DFT results

r²SCAN+rVV10 predicts that tetragonal Nb4Se9I4 [P4/nmm, no. 129] has a theoretical density of 5.00 g/cm^3, an E_compound − E_competing phases of 85 meV per atom and a cohesive energy per atom of 4.05 eV atom⁻¹.
r²SCANh predicts that orthorhombic SnPt35S36 [Pmm2, no. 25] has a theoretical density of 9.97 g/cm^3.
r2SCAN predicts that triclinic TiNdSbO6 [P-1, no. 2] has a theoretical density of 5.72 g/cm^3 and an E_compound − E_competing phases of 6 meV per atom.
r2SCAN gives hexagonal Li2B3C3 [P63/mcm, no. 193] a theoretical density of 2.01 g/cm^3, an E_compound − E_competing phases of 121 meV per atom, a cohesive energy per atom of 5.81 eV atom⁻¹ and a DOS at the Fermi level of 0.21 per eV per atom.
PBEsol predicts that tetragonal PdCuTe [P4/nmm, no. 129] has a theoretical density of 9.61 g/cm^3, an E_compound − E_competing phases of 98 meV per atom and a DOS at the Fermi level of 0.45 per eV per atom.
r²SCAN+D4 predicts that Lu2Te3 [C2/m] has a theoretical density of 7.35 g/cm^3 and an E_compound − E_competing phases of 51 meV per atom. Experiment gives Lu2Te3 (orthorhombic, Fddd) a density of 7.8 g/cm³ (298 K).
r2SCAN predicts that triclinic Zr6Sc3C8 [P1, no. 1] has a theoretical density of 5.46 g/cm^3, an E_compound − E_competing phases of 27 meV per atom, a cohesive energy per atom of 7.17 eV atom⁻¹ and a DOS at the Fermi level of 0.13 per eV per atom.
r2SCAN predicts that monoclinic Ti2BN [P21/m, no. 11] has a theoretical density of 4.87 g/cm^3, an E_compound − E_competing phases of 31 meV per atom, a cohesive energy per atom of 6.52 eV atom⁻¹ and a DOS at the Fermi level of 0.37 per eV per atom.